compound, symmetry, method, result
Co2NbSn, Fm-3m, r2SCAN, nearest neighbours (Co–Nb) 2.67 Å; nearest neighbours (Co–Sn) 2.67 Å
Sc₆Sb₃As₂Te, "C2/m, No. 12", r2SCAN, permittivity at 633 nm (ε1) 8.2; permittivity at 633 nm (ε2) 13
FeIr₂, "Cmcm, No. 63", r2SCAN, log moment slope with log volume 1.01; hydrostatic bulk modulus 280 GPa
NaZn(OH)₃, "P4₂bc, No. 106", r2SCAN with spin–orbit coupling, valence spin splitting 0.00 meV; conduction spin splitting 0.00 meV